Simulation summary

When CsMo3O8 in P-3m1 is calculated with r2SCAN+U, the mean Bader basin volume (Cs) is 35.8 Å³, the mean Bader basin volume (Mo) is 11.8 Å³ and the mean Bader basin volume (O) is 18.4 Å³.

We ran r2SCAN on rhombohedral Pd3AgSb8 in R-3 and found that its mean Bader basin volume (Pd) is 19.9 Å³, its mean Bader basin volume (Ag) is 20.4 Å³ and its mean Bader basin volume (Sb) is 25.6 Å³.

We ran r2SCAN+U on orthorhombic Mg14TiVO16 in Pmmm and found that its mean Bader basin volume (Mg) is 4.5 Å³, its mean Bader basin volume (Ti) is 9.5 Å³, its mean Bader basin volume (V) is 9.3 Å³ and its mean Bader basin volume (O) is 13.9 Å³.

When PdPtB in P2/m is calculated with r2SCAN, the mean Bader basin volume (Pd) is 15.1 Å³, the mean Bader basin volume (Pt) is 17.6 Å³ and the mean Bader basin volume (B) is 6.0 Å³.

When tetragonal TiCuAu in I4mm is calculated with r2SCAN, the mean Bader basin volume (Ti) is 10.2 Å³, the mean Bader basin volume (Cu) is 13.8 Å³ and the mean Bader basin volume (Au) is 21.1 Å³.

When cubic Ta3CoGa2C in Fd-3m is calculated with r2SCAN, the mean Bader basin volume (Ta) is 14.0 Å³, the mean Bader basin volume (Co) is 13.7 Å³, the mean Bader basin volume (Ga) is 14.2 Å³ and the mean Bader basin volume (C) is 10.9 Å³.

When Sc6Ru5Sn in Immm is calculated with r2SCAN, the mean Bader basin volume (Sc) is 10.3 Å³, the mean Bader basin volume (Ru) is 23.7 Å³ and the mean Bader basin volume (Sn) is 25.8 Å³.

We ran r2SCAN+rVV10 on rhombohedral CaIn2SnBr6 in R3 and found that its mean Bader basin volume (Ca) is 13.8 Å³, its mean Bader basin volume (In) is 34.6 Å³, its mean Bader basin volume (Sn) is 23.6 Å³ and its mean Bader basin volume (Br) is 40.4 Å³.

When monoclinic Li2UBr6 in C2/m is calculated with r2SCAN+U, the mean Bader basin volume (Li) is 4.0 Å³, the mean Bader basin volume (U) is 20.2 Å³ and the mean Bader basin volume (Br) is 40.0 Å³.

When tetragonal PrRh4B4 in P42/nmc is calculated with r2SCAN, the mean Bader basin volume (Pr) is 16.7 Å³, the mean Bader basin volume (Rh) is 14.8 Å³ and the mean Bader basin volume (B) is 8.0 Å³.

We ran r2SCAN on orthorhombic Na2MgSiO4 in Pna21 and found that its mean Bader basin volume (Na) is 8.8 Å³, its mean Bader basin volume (Mg) is 5.1 Å³, its mean Bader basin volume (Si) is 2.8 Å³ and its mean Bader basin volume (O) is 18.9 Å³.

We ran r2SCAN on orthorhombic Ag2Ta3TeS6 in Amm2 and found that its mean Bader basin volume (Ag) is 21.4 Å³, its mean Bader basin volume (Ta) is 12.9 Å³, its mean Bader basin volume (Te) is 30.6 Å³ and its mean Bader basin volume (S) is 20.5 Å³.

We ran r2SCAN on tetragonal Zr4FeRh in P4/mcc and found that its mean Bader basin volume (Zr) is 18.1 Å³, its mean Bader basin volume (Fe) is 20.8 Å³ and its mean Bader basin volume (Rh) is 23.8 Å³.

We ran r2SCAN on TaPt3Cu in C2/c and found that its mean Bader basin volume (Ta) is 12.0 Å³, its mean Bader basin volume (Pt) is 17.3 Å³ and its mean Bader basin volume (Cu) is 10.8 Å³.

When Nb4Rh5In in P4/mmm is calculated with r2SCAN, the mean Bader basin volume (Nb) is 13.6 Å³, the mean Bader basin volume (Rh) is 17.8 Å³ and the mean Bader basin volume (In) is 15.0 Å³.

We ran r2SCAN on tetragonal Mg15In4Sn in P4/mmm and found that its mean Bader basin volume (Mg) is 10.8 Å³, its mean Bader basin volume (In) is 56.2 Å³ and its mean Bader basin volume (Sn) is 57.1 Å³.